DFT results

SnGeTe₃ (P2₁/c) by optB88-vdW (remark: doubtful: the gap is so narrow that the bands may be inverted) -> conduction-band effective mass 0.32 m_e
Al₂Ga₄P₃As₃ (P1) by DFT (PBE) -> conduction-band effective mass 0.10 m_e
LiSbTe₂ (P3̄m1) by DFT (PBEsol) -> conduction-band effective mass 0.13 m_e
SnGeSe2 (P21/m), sheet, 2 layers by rev-vdW-DF2 -> conduction-band effective mass 0.20 m_e
K2PdBr3Cl (Amm2) by DFT (LDA) -> conduction-band effective mass 0.73 m_e
alpha-PtO2 (P-3m1) by rev-vdW-DF2 -> conduction-band effective mass 0.88 m_e
HfZrTi6O16 (P1) by DFT (LDA) -> conduction-band effective mass 0.71 m_e
Rb₃NaMg₄F₁₂ (Im3̄m) by DFT (PBE) -> conduction-band effective mass 0.50 m_e
Ba₂ZrPbO₆ (P4/mmm) by DFT (r2SCAN) -> conduction-band effective mass 0.22 m_e
WMoS₂Te₂ (Cm) by rev-vdW-DF2 -> conduction-band effective mass 0.56 m_e
2H-SnS2 (P-3m1) by PBE+D3(BJ) -> conduction-band effective mass 0.39 m_e
Cd₃TeSe₂ (Cmc2₁) by DFT (PBE) (remark: doubtful: the gap is so narrow that the bands may be inverted) -> conduction-band effective mass 0.04 m_e
SnGeSi₂O₈ (Pm) by mBJ -> conduction-band effective mass 0.39 m_e
K₂MgZnF₆ (Fm3̄m) by r2SCAN+D3(BJ) -> conduction-band effective mass 0.53 m_e
In2AlP2Sb (Imm2) by DFT (PBE) -> conduction-band effective mass 0.07 m_e
GeSi₂N₄ (P2₁/m) by GFN1-xTB (tight binding) -> conduction-band effective mass 0.98 m_e